Computed values

Compound	Case	Functional	Remark	Shortest distance from the molecule's H to an inhibitor's N [Å]	Height of the precursor's Hf above the undisturbed layer's top heavy atom [Å]	Net Bader charge of the adsorbed molecule [e]
a-Si3N4 with 4.3 NH2/nm² and 4.3 NH/nm²	tetrakis(dimethylamido)hafnium adsorbed on a full inhibitor layer of benzotriazole (bound by benzotriazole + NH2* → C6H4N3* + NH3; 3.4 per nm²), less one molecule per cell,, 1.16 nm² cell	r2SCAN+rVV10	one patch of a glass that a learned potential made; the slab has a lower form	2.50	-0.2	0.00
a-SiO2 with a surface OH coverage of 4.1 per nm²	(cyclopentadienyl)tris(dimethylamido)hafnium adsorbed on a full inhibitor layer of benzotriazole (bound by benzotriazole + OH* → C6H4N3* + H2O; 2.1 per nm²), 1.45 nm² cell	r2SCAN+rVV10	one patch of a glass that a learned potential made; the slab has a lower form	2.40	0.5	0.02